a-Ni0.50Si0.50/Si interface model 4 with Sb_Si in plane 3 (site 3, 4 Si in the first shell) by a tunnelling model on r²SCAN (VASP, relaxed) => log₁₀ of contact resistivity ρ_c in Ω-cm² -9.39
O2 on the Ru(0001) surface strained by +2%, with 3/8 monolayer of preadsorbed oxygen placed beside the pair by BEEF-vdW (Quantum ESPRESSO) => E_act (O2 diss.) 0.00 eV, ΔE for dissociative adsorption of O2 -3.64 eV, work function before O2 adsorption 5.71 eV
atomic oxygen on the Mo(110) surface following a 20 L O2 exposure at 450 K by kinetic Monte Carlo on BEEF-vdW (VASP) => oxygen coverage 0.78 ML
O→Si⁴⁺→O diffusion path of O in +8.0% strained a-SiO2 (structure B, site 30, θ(Si-O-Si) = 128°, 138°) by PET-MAD (a learned potential) => E_final − E_initial for the jump -2.82 eV, E_m 1.18 eV
Σ5(310) tungsten grain boundary with silicon occupying interstitial position 1 by r²SCAN (our DFT code, on a learned potential's structure) => specific resistance 1.559 fΩ m²
reaction in which SiCl2 inserts into the bond between ClH2Si and chlorine by OrbMol (a learned potential, on PBE0 structures) => dissociation energy of the complex back to reactants 14.24 kJ mol⁻¹, insertion barrier height 47.81 kJ mol⁻¹, ΔE of reaction -124.29 kJ mol⁻¹
Mo Σ3(111) GB + C (interstitial, site 3) by PET-MAD (a learned potential) => ΔE_seg per defect -0.756 eV, grain boundary formation energy 1.09 J m-2, grain boundary expansion 0.584 Å
a-Ti0.50Si0.50/Si interface model 3 with Sn_Si in plane 3 (site 1, 4 Si in the first shell) by r²SCAN (VASP, relaxed) => segregation energy E_seg from the bulk 0.0394 eV, ΔSBH for electrons -0.0316 eV, dopant-induced volume change ΔV 9.51 Å³
a-Pt0.50Si0.50/Si interface model 1 with In_Si in plane 4 (site 1, 4 Si in the first shell) by a tunnelling model on r²SCAN (VASP, relaxed, k points: 4, spin orbit: False) => log₁₀ of contact resistivity ρ_c in Ω-cm² -9.14
the insertion of SiH(OH) into H3Si-NH2 by OrbMol (a learned potential, on PBE0 structures) => dissociation energy of the complex back to reactants 56.24 kJ mol⁻¹, insertion barrier height -4.54 kJ mol⁻¹, ΔE of reaction -180.98 kJ mol⁻¹
insertion reaction of Al(OH) with the H3Si–SiH3 σ bond by CCSD(T) (PySCF, jul-cc-pV(D+d)Z) => insertion barrier height 161.58 kJ mol⁻¹, ΔE of reaction -52.60 kJ mol⁻¹, singlet–triplet gap of the inserting species 287.70 kJ mol⁻¹
Ru (10-15) grain boundary (structure 2) with interstitial O at site 3 and substitutional O at both the loose and tight sites by DFT-r2SCAN => ΔE_seg per defect -2.32 eV, grain boundary formation energy -1.40 J m-2, grain boundary expansion 1.11 Å, specific resistance 0.998 fΩ m²
In for Ge in plane 1 (site 3, with 4 Ge as neighbours) at a contact of amorphous Ti0.50Ge0.50 on Ge, sample 4 by HSE06 with spin–orbit coupling => segregation energy E_seg from the bulk -0.0579 eV, ΔSBH for electrons 0.204 eV
insertion reaction of SiH2 with the H3C–SiH3 σ bond by r²SCAN (Psi4) => insertion barrier height 16.34 kJ mol⁻¹, ΔE of reaction -243.58 kJ mol⁻¹, singlet–triplet gap of the inserting species 47.08 kJ mol⁻¹
the insertion of AlF into H3Si-PH2 by OrbMol (a learned potential, on PBE0 structures) => dissociation energy of the complex back to reactants 12.44 kJ mol⁻¹, insertion barrier height 174.96 kJ mol⁻¹, ΔE of reaction -67.69 kJ mol⁻¹
P-doped Ir Σ3(112) GB (substitution at the open site) by r²SCAN (our DFT code, on a learned potential's structure) => specific resistance 0.8756 fΩ m²
P for Si in plane 1 (site 1, with 2 Ti, 1 Ge and 3 Si as neighbours) at a contact of amorphous Ti0.50(Si,Ge)0.50 on Si0.5Ge0.5, sample 4 by a tunnelling model on HSE06 with spin–orbit coupling => log₁₀ of contact resistivity ρ_c in Ω-cm² -8.84
S impurity occupying Si site 7 in layer 1 of an amorphous Ti0.50Si0.50 contact to Si (4 Ti and 3 Si neighbors, wide sample 2) by a tunnelling model on r²SCAN (VASP, unrelaxed) => log₁₀ of contact resistivity ρ_c in Ω-cm² -9.35
a-Ti0.33Si0.67/Si interface model 2 with Ga_Si in plane 2 (site 1, 4 Si in the first shell) by a tunnelling model on HSE06 with spin–orbit coupling => log₁₀ of contact resistivity ρ_c in Ω-cm² -8.94
P hopping along Si²⁺-O-Sn(for Si³⁺) at a Si(110)/SiO2 interface, model A (across 30: Si-O-Si 151°) at +5.0% strain by DFT-HSE06 => E_form vs. the atom in crystalline Si 3.16 eV, E_final − E_initial for the jump -1.06 eV
Al impurity occupying Si site 5 in layer 1 of an amorphous Ti0.50Si0.50 contact to Si (1 Ti and 4 Si neighbors, wide sample 6) by a tunnelling model on HSE06 with spin–orbit coupling => log₁₀ of contact resistivity ρ_c in Ω-cm² -8.68
O2 on Pd(111) precovered with 1/4 ML O by r²SCAN (our DFT code, free layers: 2, k points: 12, layers: 4) => E_act (O2 diss.) 0.76 eV, ΔE for dissociative adsorption of O2 -1.17 eV, work function before O2 adsorption 5.79 eV
a-Ti0.62(Si,Ge)0.38/Si0.5Ge0.5 contact sample 3 with S incorporated on Ge site 3 (layer 3, neighbouring atoms: 1 Ti, 1 Ge, 2 Si) by r²SCAN (VASP, relaxed) => segregation energy E_seg from the bulk -2.13 eV, ΔSBH for electrons -0.438 eV, dopant-induced volume change ΔV -2.65 Å³
O–Si(IV)–O hopping pathway for xenon at the interface between Si(001) and SiO2 (structure B, around site no. 21, Si–O–Si bridges of 150° and 141°) by DFT-HSE06 => E_final − E_initial for the jump -0.932 eV, E_m 5.32 eV